Compound	Symmetry	Theory	Remark	Total magnetic moment per atom [μ_B/atom]	experimental value
RuKO$_{4}$F	R3	r²SCAN+rVV10	-	0.00	-
Cr$_{5}$Ba$_{6}$SiO$_{16}$	Pmn2$_{1}$	r²SCAN+U	-	0.00	-
calcium dodecaboride	Fm$\bar{3}$m	DFT-PBE	-	0.00	-
rock-salt ThGe	-	DFT (r2SCAN)	-	0.00	-
FeCoCsO$_{4}$	R3	r²SCAN+U	-	0.00	-
InZrRh$_{2}$	Fm$\bar{3}$m	DFT (r2SCAN)	the magnetic order is undecided	0.12	-
Co$_{4}$LuB	P6/mmm	DFT-PBE	-	0.62	saturation moment per atom 0.357 μB
stannite ZnCu$_{2}$SiTe$_{4}$	-	DFT (r2SCAN)	-	0.00	-
MnNaCl$_{4}$	Fdd2	DFT (r2SCAN)	-	0.67	-
InCd$_{2}$LiSe$_{4}$	I$\bar{4}$2m	r²SCAN+rVV10	-	0.00	-
Cs2Ca2TeO6	C2/m	DFT (r2SCAN)	-	0.00	-
TiSc$_{3}$As$_{2}$S$_{2}$	P4/mmm	DFT (r2SCAN)	-	0.00	-
SnFe$_{3}$Sb$_{2}$	Cmmm	DFT-PBEsol	-	0.00	-
GaNa$_{3}$SiO$_{5}$	Pna2$_{1}$	DFT (r2SCAN)	-	0.00	-
SnRb$_{2}$OSe$_{2}$	C2/m	r²SCAN+rVV10	-	0.00	-
copper(II) pyrovanadate	C2/m	DFT-PBEsol	-	0.00	-
orthorhombic YFO	Pnma	DFT-PBE	-	0.00	-
PbTa2O5F2	Fmm2	r²SCAN+rVV10	-	0.00	-
MnK$_{2}$S$_{2}$	Ibam	DFT-PBE	-	0.00	-
orthorhombic lanthanum orthoferrite	-	DFT (r2SCAN)	-	0.00	saturation moment per atom 0.0088 μB (orthorhombic perovskite, single crystal, in a saturating field, weak ferromagnetic moment of canted antiferromagnet, bulk)
PaYBa$_{2}$O$_{6}$	R$\bar{3}$	DFT (r2SCAN)	-	0.00	-
TiFe$_{7}$O$_{12}$	R$\bar{3}$m	r²SCAN+U	the magnetic order is undecided	0.50	-
IrVO4	P21	r²SCAN+rVV10	-	0.00	-
Fe$_{4}$As$_{3}$P	Pm	DFT (r2SCAN)	-	0.00	-